Relaxed structures from a DFT study of Ag on Ge's site at the 30° Shockley partial in Ge (Fd-3m)

They can include metastable forms and reference structures, such as a clean host or a free molecule. Learned potentials proposed many of the starting structures, and made any amorphous part.

The defect in the dipole's cell (AgGe575, charge -1), relaxed in r2SCAN:
576
Lattice="21.4749 -19.7064 0.976 20.3655 19.7064 -0.8394 0 0 16.0607" pbc="T T T"
Ge 12.513 9.412 -0.329
Ge 28.77 10.259 -0.285
Ge 17.228 6.139 -0.159
Ge 26.498 6.965 -0.185
Ge 26.472 9.415 -0.197
Ge 14.853 10.225 -0.213
Ge 14.876 12.694 -0.194
Ge 17.284 3.681 -0.088
Ge 24.252 3.683 -0.068
Ge 24.194 6.138 -0.129
Ge 19.549 6.954 -0.13
Ge 19.527 9.413 -0.149
Ge 21.846 10.231 -0.146
Ge 21.851 12.69 -0.12
Ge 17.213 13.515 -0.133
Ge 24.166 13.513 -0.147
Ge 17.271 15.979 -0.063
Ge 24.203 15.97 -0.083
Ge 21.95 2.858 -0.042
Ge 19.61 16.806 -0.034
Ge 19.762 -0.418 0.092
Ge 15.205 0.401 0.078
Ge 22.064 0.403 0.074
Ge 19.896 -2.872 0.198
Ge 12.939 -0.431 0.155
Ge 12.972 -2.901 0.286
Ge 26.891 -2.876 0.287
Ge 29.324 -6.968 0.442
Ge 10.747 -6.301 0.455
Ge 10.742 -3.895 0.456
Ge 31.66 -3.648 0.506
Ge 8.408 -7.018 0.58
Ge 31.664 -6.129 0.559
Ge 6.139 -2.893 0.696
Ge 34.022 -2.843 0.866
Ge 6.203 -0.409 0.87
Ge 3.947 0.427 0.962
Ge 41.254 -0.424 1.076
Ge 38.955 0.413 1.116
Ge 4.227 2.885 1.194
Ge 34.213 -0.379 1.278
Ge 6.597 3.684 1.278
Ge 6.644 6.15 1.369
Ge 34.541 3.759 1.467
Ge 34.57 6.201 1.52
Ge 8.994 6.931 1.585
Ge 32.227 3.011 1.696
Ge 29.944 7.042 1.681
Ge 29.933 9.473 1.703
Ge 11.348 10.251 1.656
Ge 9.601 -0.652 1.791
Ge 11.437 2.806 1.756
Ge 13.758 3.665 1.837
Ge 13.714 6.13 1.753
Ge 27.662 6.162 1.818
Ge 16.044 6.95 1.832
Ge 16.031 9.413 1.808
Ge 25.313 10.23 1.819
Ge 25.312 12.68 1.842
Ge 18.465 2.858 1.945
Ge 25.417 2.866 1.948
Ge 27.707 3.706 1.876
Ge 20.717 6.134 1.888
Ge 23.029 6.953 1.878
Ge 23.003 9.408 1.86
Ge 18.359 10.233 1.853
Ge 18.372 12.696 1.878
Ge 20.699 13.516 1.895
Ge 23.071 16.806 1.947
Ge 20.777 3.677 1.953
Ge 20.749 15.976 1.964
Ge 16.297 -0.421 2.138
Ge 23.241 -0.42 2.092
Ge 30.06 -0.401 2.085
Ge 11.752 0.38 2.135
Ge 18.598 0.404 2.099
Ge 25.531 0.408 2.069
Ge 18.739 -16.823 2.166
Ge 21.067 -15.994 2.154
Ge 21.125 -13.534 2.236
Ge 21.071 -3.694 2.218
Ge 16.427 -2.877 2.228
Ge 23.382 -2.876 2.229
Ge 16.512 -12.694 2.29
Ge 23.453 -12.714 2.258
Ge 23.474 -10.252 2.295
Ge 16.518 -10.242 2.323
Ge 18.83 -9.424 2.287
Ge 25.804 -9.439 2.348
Ge 18.811 -6.969 2.279
Ge 25.795 -6.975 2.332
Ge 14.173 -6.164 2.343
Ge 21.123 -6.151 2.273
Ge 14.133 -3.71 2.291
Ge 28.084 -3.689 2.342
Ge 32.213 0.65 2.347
Ge 11.892 -9.456 2.45
Ge 28.124 -6.155 2.418
Ge 9.581 -3.008 2.43
Ge 30.405 -2.831 2.428
Ge 30.491 -10.29 2.52
Ge 11.881 -7.018 2.476
Ge 32.844 -6.975 2.593
Ge 7.253 -6.211 2.607
Ge 7.275 -3.774 2.65
Ge 35.19 -6.172 2.778
Ge 7.577 0.375 2.796
Ge 35.232 -3.702 2.851
Ge 37.6 -2.9 2.931
Ge 2.821 -0.426 2.955
Ge 0.534 0.415 3.002
Ge 37.874 -0.439 3.134
Ge 35.616 0.402 3.197
Ge 7.798 2.822 3.268
Ge 35.684 2.886 3.418
Ge 10.175 6.074 3.629
Ge 33.423 7.011 3.553
Ge 10.171 3.578 3.688
Ge 31.097 3.889 3.688
Ge 31.083 6.298 3.688
Ge 12.513 6.927 3.734
Ge 12.517 9.409 3.69
Ge 28.78 10.259 3.736
Ge 26.501 6.974 3.831
Ge 26.475 9.425 3.819
Ge 14.854 10.231 3.801
Ge 14.875 12.703 3.822
Ge 14.955 2.85 3.89
Ge 28.869 2.894 3.882
Ge 17.279 3.672 3.931
Ge 17.223 6.131 3.858
Ge 24.198 6.14 3.887
Ge 19.544 6.952 3.887
Ge 19.526 9.412 3.864
Ge 21.845 10.233 3.869
Ge 21.857 12.693 3.892
Ge 17.214 13.513 3.89
Ge 24.175 13.516 3.865
Ge 24.222 15.975 3.926
Ge 21.953 2.86 3.975
Ge 24.255 3.683 3.951
Ge 17.267 15.975 3.963
Ge 19.604 16.804 3.987
Ge 19.795 -0.416 4.105
Ge 26.644 -0.414 4.12
Ge 15.084 0.399 4.128
Ge 22.09 0.405 4.095
Ge 28.909 0.421 4.068
Ge 22.208 -16.82 4.153
Ge 17.622 -15.983 4.204
Ge 24.55 -15.99 4.184
Ge 17.598 -3.697 4.237
Ge 19.901 -2.872 4.215
Ge 12.774 -0.456 4.234
Ge 17.661 -13.525 4.278
Ge 24.612 -13.529 4.268
Ge 19.977 -12.705 4.255
Ge 26.954 -12.719 4.34
Ge 19.989 -10.246 4.291
Ge 15.363 -9.423 4.342
Ge 22.309 -9.429 4.299
Ge 15.345 -6.973 4.338
Ge 22.292 -6.97 4.29
Ge 17.65 -6.151 4.288
Ge 24.615 -6.157 4.323
Ge 24.564 -3.698 4.262
Ge 12.974 -2.902 4.308
Ge 26.879 -2.865 4.309
Ge 13.063 -10.264 4.424
Ge 26.983 -10.249 4.369
Ge 29.324 -9.438 4.496
Ge 29.334 -6.954 4.452
Ge 10.698 -6.168 4.481
Ge 10.684 -3.706 4.489
Ge 31.685 -3.605 4.497
Ge 8.4 -7.005 4.601
Ge 31.674 -6.1 4.553
Ge 6.18 -2.921 4.701
Ge 6.392 -0.455 4.814
Ge 34.079 -2.86 4.861
Ge 4.088 0.408 4.924
Ge 32.312 0.646 4.922
Ge 41.236 -0.429 5.139
Ge 34.456 -0.419 5.192
Ge 38.958 0.415 5.193
Ge 4.246 2.876 5.197
Ge 6.61 3.676 5.273
Ge 6.653 6.146 5.372
Ge 34.584 3.779 5.456
Ge 34.586 6.216 5.535
Ge 32.289 3.001 5.597
Ge 9 6.934 5.593
Ge 29.949 7.033 5.732
Ge 29.937 9.468 5.732
Ge 11.346 10.266 5.664
Ge 11.405 2.789 5.785
Ge 13.703 6.116 5.774
Ge 27.661 6.162 5.834
Ge 16.037 6.941 5.847
Ge 16.029 9.405 5.819
Ge 25.31 10.229 5.837
Ge 13.74 3.646 5.859
Ge 27.71 3.708 5.887
Ge 20.718 6.136 5.903
Ge 23.03 6.953 5.893
Ge 23 9.408 5.875
Ge 18.359 10.226 5.869
Ge 18.379 12.688 5.892
Ge 25.304 12.678 5.864
Ge 20.705 13.513 5.909
Ge 30.288 -0.352 5.984
Ge 18.47 2.86 5.961
Ge 25.421 2.866 5.968
Ge 20.78 3.679 5.97
Ge 20.758 15.973 5.975
Ge 23.083 16.808 5.955
Ge 16.333 -0.422 6.11
Ge 23.237 -0.418 6.134
Ge 18.624 0.406 6.093
Ge 25.528 0.41 6.125
Ge 18.749 -16.817 6.193
Ge 21.073 -15.985 6.178
Ge 21.073 -3.691 6.237
Ge 16.431 -2.878 6.236
Ge 23.385 -2.873 6.25
Ge 21.128 -13.525 6.256
Ge 16.527 -12.683 6.303
Ge 23.455 -12.703 6.277
Ge 16.524 -10.234 6.34
Ge 23.48 -10.241 6.311
Ge 18.836 -9.419 6.305
Ge 18.813 -6.965 6.299
Ge 25.81 -6.959 6.346
Ge 21.126 -6.148 6.291
Ge 14.138 -3.713 6.312
Ge 11.577 0.355 6.257
Ge 11.894 -9.46 6.437
Ge 25.812 -9.426 6.365
Ge 11.885 -7.024 6.438
Ge 14.179 -6.167 6.351
Ge 28.143 -6.133 6.428
Ge 28.113 -3.66 6.35
Ge 30.447 -2.797 6.427
Ge 30.493 -10.286 6.532
Ge 32.837 -6.953 6.604
Ge 7.24 -6.208 6.63
Ge 9.547 -2.996 6.579
Ge 7.249 -3.775 6.7
Ge 35.187 -6.17 6.797
Ge 35.233 -3.702 6.88
Ge 2.897 -0.424 6.921
Ge 7.386 0.412 6.92
Ge 37.593 -2.892 6.955
Ge 0.613 0.417 6.983
Ge 37.786 -0.421 7.184
Ge 9.527 -0.644 7.254
Ge 35.506 0.451 7.255
Ge 7.76 2.844 7.301
Ge 35.66 2.919 7.447
Ge 10.165 6.079 7.647
Ge 33.432 7.017 7.571
Ge 10.152 3.586 7.708
Ge 31.162 3.729 7.685
Ge 31.132 6.186 7.687
Ge 12.504 6.933 7.748
Ge 12.512 9.416 7.701
Ge 28.766 10.269 7.743
Ge 26.498 6.965 7.848
Ge 26.471 9.416 7.832
Ge 14.855 10.222 7.812
Ge 14.881 12.688 7.829
Ge 14.968 2.849 7.903
Ge 28.882 2.902 7.89
Ge 17.283 3.682 7.945
Ge 17.227 6.14 7.873
Ge 24.194 6.138 7.904
Ge 19.548 6.956 7.903
Ge 19.526 9.414 7.883
Ge 21.845 10.233 7.887
Ge 21.85 12.692 7.913
Ge 17.218 13.51 7.898
Ge 24.165 13.515 7.886
Ge 24.201 15.972 7.95
Ge 29.114 0.457 8.025
Ge 21.954 2.859 7.992
Ge 24.257 3.682 7.969
Ge 17.279 15.971 7.972
Ge 19.618 16.805 7.998
Ge 19.769 -0.416 8.137
Ge 26.801 -0.402 8.1
Ge 15.202 0.402 8.111
Ge 22.075 0.404 8.128
Ge 22.226 -16.818 8.165
Ge 17.615 -15.982 8.225
Ge 24.565 -15.99 8.191
Ge 19.898 -2.871 8.232
Ge 12.936 -0.431 8.186
Ge 17.66 -13.522 8.298
Ge 24.621 -13.528 8.278
Ge 19.977 -12.702 8.273
Ge 19.994 -10.243 8.308
Ge 22.315 -9.423 8.316
Ge 22.304 -6.963 8.304
Ge 17.643 -6.147 8.305
Ge 24.628 -6.145 8.337
Ge 17.594 -3.691 8.254
Ge 24.586 -3.684 8.275
Ge 12.971 -2.901 8.316
Ge 26.912 -2.858 8.325
Ge 26.962 -12.724 8.35
Ge 26.987 -10.252 8.383
Ge 13.05 -10.242 8.44
Ge 15.361 -9.425 8.36
Ge 15.336 -6.975 8.357
Ge 29.325 -9.435 8.509
Ge 29.334 -6.95 8.467
Ge 10.745 -6.298 8.485
Ge 10.74 -3.893 8.486
Ge 31.675 -3.59 8.522
Ge 8.405 -7.01 8.608
Ge 31.668 -6.089 8.572
Ge 6.137 -2.89 8.729
Ge 34.06 -2.85 8.881
Ge 6.197 -0.406 8.904
Ge 3.939 0.428 8.997
Ge 41.302 -0.428 9.118
Ge 34.364 -0.404 9.246
Ge 39.023 0.415 9.165
Ge 4.225 2.885 9.226
Ge 6.596 3.684 9.309
Ge 6.643 6.15 9.398
Ge 34.566 3.776 9.502
Ge 34.588 6.214 9.558
Ge 8.993 6.933 9.613
Ge 32.263 3.027 9.733
Ge 29.955 7.035 9.694
Ge 29.937 9.468 9.716
Ge 11.343 10.264 9.68
Ge 9.596 -0.651 9.821
Ge 11.434 2.807 9.785
Ge 13.712 6.131 9.782
Ge 27.674 6.158 9.842
Ge 16.028 9.417 9.839
Ge 13.756 3.666 9.867
Ge 27.732 3.703 9.914
Ge 20.717 6.135 9.92
Ge 16.041 6.953 9.863
Ge 23.03 6.954 9.91
Ge 23.003 9.408 9.891
Ge 18.357 10.234 9.886
Ge 25.314 10.229 9.85
Ge 18.37 12.696 9.913
Ge 25.312 12.679 9.872
Ge 20.697 13.516 9.929
Ge 18.466 2.86 9.977
Ge 25.442 2.866 9.977
Ge 20.778 3.678 9.985
Ge 20.748 15.975 10
Ge 23.07 16.806 9.982
Ge 23.307 -0.41 10.129
Ge 30.209 -0.354 10.123
Ge 18.595 0.406 10.133
Ge 25.627 0.412 10.114
Ge 18.753 -16.818 10.208
Ge 21.077 -15.988 10.191
Ge 21.083 -3.685 10.248
Ge 16.294 -0.421 10.17
Ge 11.748 0.381 10.165
Ge 32.415 0.659 10.246
Ge 21.132 -13.528 10.27
Ge 16.526 -12.681 10.323
Ge 23.459 -12.709 10.29
Ge 23.481 -10.246 10.326
Ge 18.838 -9.415 10.318
Ge 18.819 -6.961 10.309
Ge 21.133 -6.142 10.302
Ge 14.132 -3.71 10.321
Ge 16.426 -2.876 10.259
Ge 23.399 -2.867 10.26
Ge 16.527 -10.232 10.355
Ge 25.811 -9.431 10.378
Ge 25.808 -6.964 10.361
Ge 14.174 -6.163 10.373
Ge 28.138 -6.141 10.448
Ge 28.122 -3.67 10.373
Ge 30.49 -10.288 10.547
Ge 11.895 -9.454 10.48
Ge 11.881 -7.017 10.505
Ge 9.58 -3.008 10.46
Ge 30.447 -2.801 10.477
Ge 32.834 -6.955 10.619
Ge 7.252 -6.212 10.639
Ge 7.274 -3.774 10.681
Ge 35.191 -6.187 10.798
Ge 7.573 0.376 10.828
Ge 35.241 -3.728 10.872
Ge 37.606 -2.902 10.961
Ge 2.824 -0.427 11
Ge 0.539 0.413 11.055
Ge 37.91 -0.444 11.164
Ge 35.652 0.383 11.222
Ge 7.797 2.822 11.299
Ge 35.661 2.872 11.468
Ge 33.426 7.018 11.586
Ge 10.17 3.579 11.717
Ge 10.174 6.075 11.658
Ge 31.09 6.302 11.699
Ge 12.512 9.415 11.716
Ge 31.134 3.904 11.754
Ge 12.51 6.932 11.761
Ge 26.479 9.419 11.846
Ge 14.849 10.234 11.834
Ge 28.787 10.245 11.761
Ge 14.953 2.851 11.919
Ge 28.906 2.906 11.917
Ge 17.22 6.135 11.889
Ge 24.206 6.138 11.914
Ge 19.543 6.953 11.917
Ge 26.511 6.968 11.859
Ge 19.525 9.412 11.896
Ge 21.845 10.233 11.9
Ge 14.866 12.707 11.857
Ge 21.857 12.693 11.925
Ge 17.207 13.514 11.924
Ge 24.176 13.514 11.897
Ge 21.962 2.861 12.002
Ge 17.276 3.675 11.961
Ge 24.266 3.681 11.977
Ge 17.257 15.976 12
Ge 24.222 15.973 11.959
Ge 19.596 16.803 12.022
Ge 19.807 -0.414 12.129
Ge 22.107 0.407 12.112
Ge 22.209 -16.821 12.19
Ge 17.602 -15.989 12.24
Ge 24.55 -15.991 12.218
Ge 19.905 -2.869 12.242
Ge 26.787 -0.398 12.173
Ge 15.079 0.399 12.157
Ge 29.107 0.448 12.192
Ge 17.66 -13.528 12.313
Ge 24.612 -13.531 12.301
Ge 19.976 -12.705 12.287
Ge 19.991 -10.244 12.322
Ge 22.312 -9.425 12.329
Ge 22.301 -6.964 12.319
Ge 17.654 -6.148 12.318
Ge 17.602 -3.694 12.266
Ge 24.586 -3.684 12.289
Ge 12.973 -2.903 12.338
Ge 26.913 -2.861 12.344
Ge 12.77 -0.457 12.263
Ge 26.952 -12.722 12.371
Ge 26.98 -10.253 12.4
Ge 15.367 -9.418 12.373
Ge 15.348 -6.969 12.368
Ge 24.626 -6.149 12.353
Ge 13.069 -10.26 12.453
Ge 29.32 -9.445 12.526
Ge 29.329 -6.965 12.484
Ge 10.699 -6.17 12.51
Ge 10.683 -3.708 12.518
Ge 8.404 -7.016 12.627
Ge 31.66 -6.103 12.592
Ge 31.676 -3.615 12.566
Ge 6.182 -2.923 12.734
Ge 6.396 -0.457 12.849
Ag 32.084 0.532 12.761
Ge 34.081 -2.914 12.879
Ge 4.093 0.406 12.963
Ge 34.323 -0.478 13.085
Ge 41.216 -0.43 13.189
Ge 38.927 0.407 13.246
Ge 4.248 2.875 13.23
Ge 6.611 3.675 13.305
Ge 6.652 6.144 13.403
Ge 34.486 3.756 13.485
Ge 34.577 6.195 13.564
Ge 8.999 6.93 13.624
Ge 32.21 2.883 13.662
Ge 11.343 10.258 13.696
Ge 11.405 2.789 13.815
Ge 13.702 6.118 13.802
Ge 29.958 7.021 13.759
Ge 29.94 9.456 13.762
Ge 13.739 3.648 13.887
Ge 27.718 3.706 13.915
Ge 20.72 6.135 13.931
Ge 27.667 6.16 13.865
Ge 16.035 6.944 13.879
Ge 23.033 6.952 13.919
Ge 16.026 9.41 13.851
Ge 23.003 9.407 13.903
Ge 18.357 10.227 13.9
Ge 25.313 10.225 13.865
Ge 18.375 12.689 13.923
Ge 25.307 12.674 13.893
Ge 20.702 13.513 13.94
Ge 18.47 2.86 13.987
Ge 25.428 2.868 13.997
Ge 20.781 3.679 13.995
Ge 20.755 15.973 14.006
Ge 23.081 16.806 13.987
Ge 16.332 -0.422 14.134
Ge 23.253 -0.418 14.147
Ge 18.623 0.406 14.112
Ge 25.552 0.411 14.13
Ge 18.733 -16.824 14.226
Ge 21.061 -15.992 14.211
Ge 21.12 -13.533 14.287
Ge 16.513 -12.685 14.331
Ge 23.447 -12.712 14.308
Ge 23.471 -10.252 14.341
Ge 18.834 -9.418 14.335
Ge 18.815 -6.963 14.328
Ge 21.128 -6.147 14.319
Ge 14.138 -3.714 14.342
Ge 21.076 -3.69 14.263
Ge 16.431 -2.878 14.264
Ge 23.39 -2.873 14.274
Ge 30.387 -0.406 14.288
Ge 11.578 0.355 14.288
Ge 16.524 -10.235 14.369
Ge 25.8 -9.444 14.395
Ge 25.794 -6.982 14.378
Ge 14.179 -6.167 14.381
Ge 28.098 -3.707 14.385
Ge 11.895 -9.462 14.466
Ge 11.886 -7.026 14.468
Ge 28.123 -6.169 14.462
Ge 30.417 -2.851 14.521
Ge 30.49 -10.291 14.563
Ge 32.828 -6.966 14.637
Ge 9.549 -2.998 14.61
Ge 7.246 -6.219 14.659
Ge 7.253 -3.783 14.729
Ge 35.173 -6.173 14.839
Ge 35.215 -3.704 14.927
Ge 37.567 -2.889 14.987
Ge 2.892 -0.426 14.956
Ge 0.604 0.413 15.021
Ge 7.393 0.412 14.951
Ge 37.649 -0.41 15.2
Ge 35.3 0.442 15.248
Ge 9.531 -0.646 15.285
Ge 7.763 2.844 15.333
Ge 35.605 2.904 15.457
Ge 33.418 7.012 15.594
Ge 10.154 3.586 15.739
Ge 31.144 3.748 15.699
Ge 10.165 6.078 15.678
Ge 31.115 6.192 15.746
Ge 12.506 6.93 15.779
Ge 14.969 2.849 15.931
Ge 28.872 2.899 15.931
Ge 26.719 -0.42 16.15
Ge 29.001 0.44 16.086
Ge 22.222 -16.821 16.194
Ge 17.576 -15.999 16.25
Ge 24.562 -15.994 16.221
Ge 17.642 -13.536 16.323
Ge 24.617 -13.533 16.308
Ge 19.963 -12.713 16.302
Ge 19.985 -10.252 16.337
Ge 22.306 -9.433 16.346
Ge 22.294 -6.972 16.335
Ge 17.641 -6.149 16.334
Ge 17.592 -3.693 16.282
Ge 24.569 -3.697 16.305
Ge 26.959 -12.731 16.381
Ge 26.981 -10.261 16.414
Ge 15.357 -9.427 16.389
Ge 15.335 -6.977 16.387
Ge 24.616 -6.158 16.367
Ge 13.047 -10.247 16.471
Ge 29.319 -9.449 16.543
